Simulation summary

When the V_S^× defect (next to 3 Cr and 1 Cu) in CuZnCr4S8 (copper zinc chromium sulfide) [I-4m2] (simulation box of 28 atoms) is calculated with r²SCAN, the electronic DOS in a window of about ±0.4 eV centered on the Fermi energy is 0.206 states/eV per atom, the degree of spin polarisation around E_F is 85.81 %, the net spin magnetic moment per cell is 24 Bohr magnetons and the maximum local spin moment is 2.962 Bohr magnetons.
When a neutral H interstitial in La3GeN [C2/m] (30-atom cell) is calculated with r²SCAN+SOC, the electronic DOS in a window of about ±0.4 eV centered on the Fermi energy is 0.650 states/eV per atom.
When ordered Mg1.5Zn0.5In [P4/mmm] is calculated with r²SCAN, the electronic DOS in a window of about ±0.4 eV centered on the Fermi energy is 0.366 states/eV per atom.
When the In_Au defect in BaAuGe (barium gold germanide) [P6_3/mmc] (sublattice concentration 1/8) is calculated with BLYP, the electronic DOS in a window of about ±0.4 eV centered on the Fermi energy is 0.653 states/eV per atom.
We ran GGA-PBEsol on the Ga_Ge defect (site 8 of 9) in Ge9C [R3m] (sublattice concentration 1/36) and found that its electronic DOS in a window of about ±0.4 eV centered on the Fermi energy is 0.119 states/eV per atom.
We ran r²SCAN+rVV10 on a neutral C-on-Ni antisite in ScCo2NiC [P4/mmm] (30-atom cell) and found that its electronic DOS in a window of about ±0.4 eV centered on the Fermi energy is 0.591 states/eV per atom.
We ran GGA-PBEsol on Br substituting for S in PtSbS [P213] (1 in 8) and found that its electronic DOS in a window of about ±0.4 eV centered on the Fermi energy is 0.404 states/eV per atom.
When CoNiW2P4 (cobalt nickel tungsten phosphide) [P-3m1] is calculated with revTPSS, the electronic DOS in a window of about ±0.4 eV centered on the Fermi energy is 0.321 states/eV per atom.
We ran mBEEF on the Ti-Co-Al compound TiCo4Al5 [P4/mmm] and found that its electronic DOS in a window of about ±0.4 eV centered on the Fermi energy is 0.452 states/eV per atom.
We ran HSE on Cu8In3Sn [Cm] and found that its electronic DOS in a window of about ±0.4 eV centered on the Fermi energy is 0.156 states/eV per atom.
When Rb2LiVBr6 (rubidium lithium vanadium bromide) [P-3m1] is calculated with DFT-LDA, the electronic DOS in a window of about ±0.4 eV centered on the Fermi energy is 0.398 states/eV per atom, the degree of spin polarisation around E_F is 100 % and the maximum local spin moment is 2.029 Bohr magnetons.
We ran r²SCAN on Hf4TiV2N7 [R3m] (remark: not the ground state; doubtful) and found that its electronic DOS in a window of about ±0.4 eV centered on the Fermi energy is 0.485 states/eV per atom.
We ran r²SCAN on the Al_Zn defect (site 1 of 3) in Ba-Mg-Ag-Zn compound Ba2MgAg3Zn4 [C222] (sublattice concentration 1/12) and found that its electronic DOS in a window of about ±0.4 eV centered on the Fermi energy is 0.559 states/eV per atom.
We ran r²SCAN on Li substituting for Ag in MgTiAuAg [F-43m] (1 in 8) and found that its electronic DOS in a window of about ±0.4 eV centered on the Fermi energy is 0.566 states/eV per atom.
When a neutral Ta-on-W antisite (site 4 of 6) in TaNbW14 [Cmmm] (32-atom cell) is calculated with HSE, the electronic DOS in a window of about ±0.4 eV centered on the Fermi energy is 0.296 states/eV per atom.
When ZrTiN [Pmmn] is calculated with v2-sregTM, the electronic DOS in a window of about ±0.4 eV centered on the Fermi energy is 0.696 states/eV per atom.
When Ti4C2AsSe [P-6m2] is calculated with GGA-PBEsol, the electronic DOS in a window of about ±0.4 eV centered on the Fermi energy is 0.466 states/eV per atom.
We ran rev-vdW-DF2 on the N_C defect (next to 6 Ti) in TaNb4Ti2C7 (tantalum niobium titanium carbide) [R-3m] (14.3% N doping) and found that its electronic DOS in a window of about ±0.4 eV centered on the Fermi energy is 0.358 states/eV per atom.
We ran OFR2 on Sn substituting for Ge in Ta2Ge [I4/mcm] (12.5% Sn) and found that its electronic DOS in a window of about ±0.4 eV centered on the Fermi energy is 0.610 states/eV per atom.
When the Lu_Mo defect in VMoO5 (vanadium molybdenum oxide) [P4/n] (sublattice concentration 1/4) is calculated with r²SCAN (remark: doubtful: the average over energy may be far from the value at the Fermi level itself, and can even change the other way), the electronic DOS in a window of about ±0.4 eV centered on the Fermi energy is 0.161 states/eV per atom.
We ran HSE on HfTa4VC4 [P2/m] and found that its electronic DOS in a window of about ±0.4 eV centered on the Fermi energy is 0.254 states/eV per atom.
When the Y-Ru-Ni compound Y3Ru2Ni [P4/mmm] is calculated with r²SCAN+rVV10, the electronic DOS in a window of about ±0.4 eV centered on the Fermi energy is 0.475 states/eV per atom.
When the N_i^× defect in Mg-Hf-Pt-Zn compound MgHfPtZn [F-43m] (simulation box of 32 atoms) is calculated with r²SCAN, the electronic DOS in a window of about ±0.4 eV centered on the Fermi energy is 0.331 states/eV per atom.
When the Vac_N^× defect (site 4 of 6) in Hf3Ti2VN6 (hafnium titanium vanadium nitride) [P3m1] (simulation box of 48 atoms) is calculated with r²SCAN+rVV10 (remark: doubtful: the cells may be in different spin or electronic states, so their differences needn't come from the stated change), the electronic DOS in a window of about ±0.4 eV centered on the Fermi energy is 0.432 states/eV per atom and the net spin magnetic moment per cell is 6.909 Bohr magnetons.